{"formula": "OH-containing amorphous SiO2 (OH/Si molar ratio 1/6, cell composition Si36O75H6)", "case": "one CH4 molecule, lowest-energy site in one cell, centered 3.14 Å from the nearest atom of the pristine glass, shortest contact H–O 2.69 Å", "xc": "rev-vdW-DF2 on r2SCAN+rVV10 geometries", "remark": "not checked against measurements; the glass is a bond-switching model", "E_sol (vs. free gas, < 0 if bound) [eV]": -0.30}
{"formula": "dication [Y(NO3)(H2O)7]²⁺ in water", "case": "capped square antiprismatic, singlet, ligand bound by 2 O; ligand, in any protonation state: nitrate", "xc": "ωB97M-V/SMD//B3LYP-D4 with no outer waters", "lowest Wiberg bond order from Y to the ligand's O": 0.23, "highest Wiberg bond order from Y to the ligand's O": 0.28, "smallest Wiberg bond order among the Y–OH2 bonds": 0.28, "maximum yttrium–water bond order (Wiberg)": 0.32}
{"formula": "α-quartz SiO2", "case": "Cu on the Si site (Cu_Si)", "xc": "DFT-HSE06", "nearest-neighbour Cu–O distance, charge state +1 [Å]": 1.74, "distance of the Cu atom from the lattice site, charge +1 [Å]": 0.21, "nearest-neighbour Cu–O distance, charge state 0 [Å]": 1.78, "distance of the Cu atom from the lattice site, charge 0 [Å]": 0.05, "nearest-neighbour Cu–O distance, charge state -1 [Å]": 1.81, "distance of the Cu atom from the lattice site, charge -1 [Å]": 0.20}
{"formula": "Sc-substituted wurtzite GaN (25% cation-site substitution)", "case": "(0001) film, ε_xx = ε_yy = 0%, single SQS cell (Ga36Sc12N48)", "xc": "DFT (LDA)", "remark": "not checked against measurements", "longitudinal bulk acoustic wave velocity along the c axis, open circuit [km/s]": 7.27}
{"formula": "layer of N adatoms on Si-terminated ZrSi2(021) (lattice parameters c < a < b)", "case": "simulation cell of 0.92 nm² in the surface plane", "xc": "optB88-vdW//rev-vdW-DF2", "remark": "not checked against measurements; the surface itself rearranges; lies above a mixture of thinner and denser layers in rev-vdW-DF2; may be far too high, as forms that rebuild the surface were set aside", "integral formation energy per adsorbate at 13.1 nm⁻², referred to gaseous N2 [eV]": -1.06}
{"formula": "Ga2O3 in the amorphous state", "case": "Ga atom (bonded to 5 O at 1.87 to 2.07 Å), pristine structure from quench run 4", "xc": "DFT-r2SCAN", "remark": "such values missed their lab check; a learned potential made the glass", "quadrupole interaction constant C_Q of the ⁷¹Ga nucleus [MHz]": -15.6, "η_Q": 0.56}
{"formula": "clean W(110)", "case": "C atom (bonded to 2 H and 2 C) of intact adsorbed EtCOOH, adsorbed at an areal density of 0.88/nm²", "xc": "r2SCAN+rVV10", "shortest C–H bond length [Å]": 1.09, "largest bond length d(C–H) [Å]": 1.10, "d_min(C–C) [Å]": 1.51, "longest C–C bond [Å]": 1.52, "z − z(top heavy atom of the adsorbate-free surface) [Å]": 3.4}
{"formula": "the gas-phase reaction P(OEt)3 → P(OH)(OEt)2 + C2H4", "xc": "PBE0-D3(BJ)", "absolute value of the TS imaginary frequency [cm-1]": 1607, "transition-state C-H bond length (bond being broken) [Å]": 1.291, "transition-state O-C bond length (bond being broken) [Å]": 2.093, "interatomic distance between oxygen and hydrogen in the transition state, for the bond that forms [Å]": 1.397}
{"formula": "wurtzite ZnO:Ti with 2.08% cation-site substitution and 2.08% of cation sites vacant for charge compensation", "case": "unstressed, one Zn46TiO48 SQS, uniform polarity inversion across the flat-layer hexagonal state", "xc": "DFT (LDA)", "remark": "the same calculation in r2SCAN+rVV10 missed its lab check; real films switch at far lower fields", "ideal coercive field from the steepest point of the switching energy profile, forward [MV/cm]": 17.2, "theoretical intrinsic coercivity from the steepest slope of the polarization-reversal path, backward [MV/cm]": 17.2}
{"formula": "F_O defect in a-In-Ga-O (In/Ga = 1/2)", "case": "at an O site originally bonded to Ga at 1.79 Å, Ga at 1.83 Å", "xc": "DFT-HSE06", "remark": "a learned potential made the glass; not checked against measurements; one site in one model", "charge-state transition level (−/+) under the CBM [eV]": 0.02}
{"formula": "Sc-substituted wurtzite AlN (41.7% cation-site substitution)", "case": "(0001) epitaxial film, +1% biaxial strain, alloy modeled by one Al28Sc20N48 SQS, polarization reversal of 48 formula units along the lowest path found without constraints", "xc": "DFT (LDA)", "remark": "not checked against measurements", "switching barrier E_b [meV per formula unit]": 32.6}
{"formula": "the gas-phase dissociation GeH2(NHMe2)⁺ → GeH2⁺ (as loosely held pieces) + HNMe2", "xc": "ωB97M-V//ωB97X-D3(BJ)", "remark": "not checked against measurements", "energy change on dissociation at 0 K [eV]": 2.81}
{"formula": "an isolated pair of neutral Co and Hf atoms", "case": "lowest electronic state found, relative to the separate atoms", "xc": "scalar-relativistic Hartree-Fock", "remark": "not checked against measurements", "V(r = 0.3 Å) [eV]": 10605.7, "V(r = 0.35 Å) [eV]": 7015.2, "V(r = 0.4 Å) [eV]": 4724.9, "V(r = 0.45 Å) [eV]": 3275.2, "V(r = 0.5 Å) [eV]": 2336.3, "V(r = 0.6 Å) [eV]": 1253.1}
{"formula": "gas-phase dissociative electron attachment e⁻ + SiMeEt → SiMe⁻ + C2H5", "xc": "ωB97M-V//ωB97X-D3(BJ)", "remark": "not checked against measurements", "thermodynamic threshold energy at 0 K [eV]": 2.34}
{"formula": "hydrogen at the coincidence-lattice interface of iridium (111) with the tantalum-terminated (0001) face of WC-type TaN", "case": "one solute per 1.02 nm² of interface, lattice-matched at 16:13 surface cells with a 13.9° twist, mismatch strain of 2.7% and 2.7% taken up by TaN", "xc": "DFT-r2SCAN", "remark": "not checked against measurements; an idealized interface, with no sites tried inside the TaN; the host has moments that may be an artifact; the conductor would break within itself first", "E_seg^FS, interstitial solute from bulk Ir to the Ir fracture surface (negative = bound) [eV]": -1.64}
{"formula": "surface reaction SiHI_ads → SiH_ads + I_ads on tetragonal MoSi2(110) terminated by both Mo and Si atoms", "xc": "harmonic transition-state theory on RPBE//rev-vdW-DF2", "remark": "the saddle is mainly another motion than the bond's breaking", "decadic logarithm of the forward rate coefficient in s⁻¹ at 200 °C": 10.9, "decadic logarithm of the forward rate coefficient in s⁻¹ at 300 °C": 11.2, "decadic logarithm of the forward rate coefficient in s⁻¹ at 400 °C": 11.3, "log10 of the backward rate constant in site⁻¹ s⁻¹ at 300 °C and unit coverages": 6.4}
{"formula": "gas-phase reaction Ir(EtCp)(cod) + NH3 → Ir(NH2)(cod) + EtCpH", "case": "cod: 1,5-cyclooctadiene", "xc": "CCSD(T)//PBE0-D3(BJ)", "remark": "not checked against measurements; a species has a lower, rearranged form", "enthalpy of reaction at 298 K [kJ mol⁻¹]": 233.4}
{"formula": "the aqueous cleavage of the Ge-Cl bond of Ge(OH)3-Cl by OH⁻", "case": "3 further explicit waters, etchant at 1 mol/L, associative path", "xc": "LC-ωPBE-D3(BJ)/SMD//B3LYP-D4", "remark": "this method missed its lab check", "maximum Gibbs energy rise from the reactants or any minimum to a later transition state at 25 °C [kJ mol⁻¹]": 37.3, "log10(k_Eyring/s⁻¹) per bond at 25 °C with 1 mol/L etchant": 6.3}
{"formula": "Si(100)-(2×1), with one H on each dimer atom", "case": "etch step (*Si)2(*SiH)Si(NH2) + HF(g) → (*Si)2SiF(NH2) + *SiH2 (HF breaking the Si-Si dimer bond), 1.18 nm² cell", "xc": "RPBE//r2SCAN+rVV10", "remark": "not checked against measurements", "adsorption energy ΔE_ads of the unreacted species (more negative = more strongly bound) [eV]": -0.28, "relative energy of the product (separated reactants = 0) [eV]": -0.86}
{"formula": "a-In–Ga–Zn–O with cation ratio In:Ga:Zn = 1:3:2", "case": "nearest metal to an H on metal at an O vacancy holding two H (charge +2)", "xc": "LAK ΔSCF on r2SCAN geometries", "remark": "not checked against measurements; a learned potential made the glass; without the cell's charged background, about 0.2 eV higher per unit of positive charge; some sites include a lasting rearrangement of the glass", "Ga 2p ⟨ΔE_b⟩ over 6 Ga sites (zero at the mean Ga binding energy of the film without defects) [eV]": 0.44, "ΔE_B(Ga 2p) relative to the Ga average in the defect-free film (minimum of 6 Ga sites) [eV]": -0.20, "maximum ΔE_B(Ga 2p) over 6 Ga-occupied sites, referenced to the mean for Ga in the defect-free film [eV]": 0.89}
{"formula": "gaseous ZnCl2(NHMe2)", "case": "name: dichloro(dimethylamine)zinc", "xc": "ωB97M-V//ωB97X-D3(BJ)", "energy change on geometry relaxation after vertical ionization of the neutral (cation breaks into loosely associated fragments) [eV]": -1.32}
{"formula": "a-InGaZnO4 model prepared by cooling at 3 K/ps", "case": "Ga atom (bonded to 4 O; 2.16 Å from the defect) at an O vacancy (charge +2; the missing O was bonded to 1 In, 1 Ga and 1 Zn; nearest metals Ga at 2.2 Å, In at 2.3 Å, Zn at 2.3 Å, Zn at 2.7 Å and Zn at 3.2 Å)", "xc": "HSE06 on r2SCAN geometries", "remark": "such values missed their lab check; a learned potential made the glass", "quadrupole interaction constant C_Q of the ⁷¹Ga nucleus [MHz]": 31.2}
{"formula": "isolated neutral Ne–Na atom pair", "case": "lowest electronic state found, relative to the separated-atom limit", "xc": "scalar-relativistic PBE0", "remark": "not checked against measurements", "V(r = 2.4 Å) [eV]": 0.139, "V(r = 2.6 Å) [eV]": 0.093, "V(r = 2.8 Å) [eV]": 0.063}
{"formula": "4H-SiC", "sg": "P63mc", "case": "Si on C's site next to interstitial F, 4H polytype, charge +1, Cs symmetry, local vibrational mode: the 2nd highest of 2, in a phonon gap", "xc": "HSE06 at r2SCAN's lattice", "remark": "its lab check passed, but had no case like this", "harmonic frequency ω [cm-1]": 684}